Calculated properties

Crystal	Symmetry	Functional	Result
Re3HSe4	P-1	r2SCAN+rVV10	density 8.99 g/cm³; energy above competing phases -12 meV/atom; cohesive energy 5.00 eV/atom
Mo<sub>2</sub>O<sub>5</sub>Zr	Pm-3n	DFT (r2SCAN)	density 6.24 g/cm³; energy above competing phases 160 meV/atom; cohesive energy 6.32 eV/atom; states at Fermi level 0.30 per eV per atom
GeSSe<sub>3</sub>	Ama2	DFT (r2SCAN)	density 3.79 g/cm³; energy above competing phases 34 meV/atom; cohesive energy 3.07 eV/atom
ordered Hf<sub>0.5</sub>Zr<sub>0.5</sub>Co<sub>2</sub>Si	P4/mmm	DFT (r2SCAN)	density 8.90 g/cm³; energy above competing phases 85 meV/atom; cohesive energy 5.59 eV/atom; states at Fermi level 0.18 per eV per atom
Au<sub>2</sub>F<sub>6</sub>O<sub>2</sub>	P-1	r2SCAN+rVV10	density 6.27 g/cm³; energy above competing phases -1 meV/atom; cohesive energy 2.80 eV/atom
C<sub>4</sub>Co<sub>4</sub>Cu	P-3m1	DFT (r2SCAN)	density 6.24 g/cm³; energy above competing phases 26 meV/atom; cohesive energy 5.89 eV/atom; states at Fermi level 0.32 per eV per atom
Al<sub>3</sub>CoO<sub>6</sub>	Pc	DFT (r2SCAN)	density 4.61 g/cm³; energy above competing phases 13 meV/atom; cohesive energy 6.05 eV/atom
Al<sub>3</sub>Fe<sub>3</sub>H<sub>18</sub>Na<sub>2</sub>	C2	DFT (r2SCAN)	density 2.18 g/cm³; energy above competing phases 37 meV/atom; cohesive energy 2.78 eV/atom